Calculated properties

| Formula | Space group | System | Functional | Remark | Result |
|---|---|---|---|---|---|
| rock-salt GaN | Fm-3m | Cd substituting for Ga, 1 in 27 | DFT (PBEsol) | doubtful | net magnetic moment of the simulation cell (spin only) 0.553 μB; largest atomic spin magnetic moment 0.043 μB |
| Hg13Bi2Se9Te6 | No. 8 | middle dopant pair | PET-MAD-S 1.6 (machine-learned potential) | - | energy of the pair relative to the two isolated defects 0.431 eV |